Simulation summary

MACE-MPA-0 (machine-learned potential) run on Mg₄IrPdGe₂ in P-6m2, No. 187 finished: single-crystal elastic constant C44 = 44.48 GPa, ν_VRH = 0.282, longitudinal sound velocity vl (polycrystalline) = 4.792 km s⁻¹, shear sound speed (polycrystalline) = 2.639 km s⁻¹, Debye temperature ΘD from the average sound velocity = 335.2 K
PET-MAD-S 1.6 (machine-learned potential) run on CdZnSn in P6₃mc, No. 186 finished: single-crystal elastic constant C44 = 12.19 GPa, ν_VRH = 0.389, longitudinal sound velocity vl (polycrystalline) = 3.109 km s⁻¹, shear sound speed (polycrystalline) = 1.327 km s⁻¹, Debye temperature ΘD from the average sound velocity = 158.6 K
MACE-MPA-0 (machine-learned potential) run on LaScNi₂Ga₂ in P-3m1, No. 164 finished: single-crystal elastic constant C44 = 23.34 GPa, ν_VRH = 0.308
MACE-MPA-0 (machine-learned potential) run on LaY₂In in P4/mmm, No. 123 finished: single-crystal elastic constant C44 = 36.05 GPa, ν_VRH = 0.280, longitudinal sound velocity vl (polycrystalline) = 3.671 km s⁻¹, shear sound speed (polycrystalline) = 2.031 km s⁻¹, Debye temperature ΘD from the average sound velocity = 215.0 K
PET-OMAD-S (machine-learned potential) run on TeO3 in R-3c, at 4 GPa finished: single-crystal elastic constant C44 = 144.8 GPa, ν_VRH = 0.190, longitudinal sound velocity vl (polycrystalline) = 6.059 km s⁻¹, shear sound speed (polycrystalline) = 3.749 km s⁻¹, Debye temperature ΘD from the average sound velocity = 541.8 K
DFT-r2SCAN run on Ba10MgCd in I4/mmm finished: single-crystal elastic constant C44 = 7.16 GPa, ν_VRH = 0.261, longitudinal sound velocity vl (polycrystalline) = 2.187 km s⁻¹, shear sound speed (polycrystalline) = 1.243 km s⁻¹, Debye temperature ΘD from the average sound velocity = 106.5 K
MACE-MPA-0 (machine-learned potential) run on Ba₂AuN in R-3m, No. 166 finished: single-crystal elastic constant C44 = 19.11 GPa, ν_VRH = 0.314, longitudinal sound velocity vl (polycrystalline) = 2.861 km s⁻¹, shear sound speed (polycrystalline) = 1.491 km s⁻¹, Debye temperature ΘD from the average sound velocity = 161.6 K
MACE-MPA-0 (machine-learned potential) run on Ti₃Pd₂Zn in P4mm, No. 99 (remark: doubtful: it relaxed to a cell whose proportions differ from the given one's by over 8%) finished: single-crystal elastic constant C44 = 76.92 GPa, ν_VRH = 0.349, longitudinal sound velocity vl (polycrystalline) = 5.148 km s⁻¹, shear sound speed (polycrystalline) = 2.481 km s⁻¹, Debye temperature ΘD from the average sound velocity = 330.9 K
PET-OMat-S (machine-learned potential) run on AuAl3P4 in P3m1 finished: single-crystal elastic constant C44 = 20.93 GPa, ν_VRH = 0.333, longitudinal sound velocity vl (polycrystalline) = 5.541 km s⁻¹, shear sound speed (polycrystalline) = 2.771 km s⁻¹, Debye temperature ΘD from the average sound velocity = 334.8 K
PET-OMat-S (machine-learned potential) run on ScPt₂Ga in P6₃/mmc, No. 194 finished: single-crystal elastic constant C44 = 39.96 GPa, ν_VRH = 0.353, longitudinal sound velocity vl (polycrystalline) = 4.164 km s⁻¹, shear sound speed (polycrystalline) = 1.984 km s⁻¹, Debye temperature ΘD from the average sound velocity = 255.9 K
DFT (LDA) run on La₂Zn₂AsSbO₂ in P4mm, No. 99 finished: single-crystal elastic constant C44 = 12.66 GPa, ν_VRH = 0.341, longitudinal sound velocity vl (polycrystalline) = 4.048 km s⁻¹, shear sound speed (polycrystalline) = 1.986 km s⁻¹, Debye temperature ΘD from the average sound velocity = 248.2 K
PET-OMAD-S (machine-learned potential) run on BaTiN₂ in P4/nmm, No. 129 finished: single-crystal elastic constant C44 = 43.35 GPa, ν_VRH = 0.302, longitudinal sound velocity vl (polycrystalline) = 5.503 km s⁻¹, shear sound speed (polycrystalline) = 2.932 km s⁻¹, Debye temperature ΘD from the average sound velocity = 390.0 K
PET-OMat-S (machine-learned potential) run on Y2Au3Si in R-3m finished: single-crystal elastic constant C44 = 33.83 GPa, ν_VRH = 0.339, longitudinal sound velocity vl (polycrystalline) = 3.659 km s⁻¹, shear sound speed (polycrystalline) = 1.805 km s⁻¹, Debye temperature ΘD from the average sound velocity = 221.0 K
MACE-MPA-0 (machine-learned potential) run on Zr₅Zn in P4/mmm, No. 123 finished: single-crystal elastic constant C44 = 53.51 GPa, ν_VRH = 0.372, longitudinal sound velocity vl (polycrystalline) = 4.342 km s⁻¹, shear sound speed (polycrystalline) = 1.958 km s⁻¹, Debye temperature ΘD from the average sound velocity = 235.3 K
DFT-HSE06 run on ordered RbCl₀.₂₅Br₀.₇₅ in Pm-3m, No. 221 finished: single-crystal elastic constant C44 = 4.53 GPa, ν_VRH = 0.275, longitudinal sound velocity vl (polycrystalline) = 2.690 km s⁻¹, shear sound speed (polycrystalline) = 1.499 km s⁻¹, Debye temperature ΘD from the average sound velocity = 144.0 K
PET-MAD-S 1.6 (machine-learned potential) run on Nb₂W₂CN₃ in P3m1, No. 156 finished: single-crystal elastic constant C44 = 218.3 GPa, ν_VRH = 0.209, longitudinal sound velocity vl (polycrystalline) = 6.697 km s⁻¹, shear sound speed (polycrystalline) = 4.061 km s⁻¹, Debye temperature ΘD from the average sound velocity = 607.8 K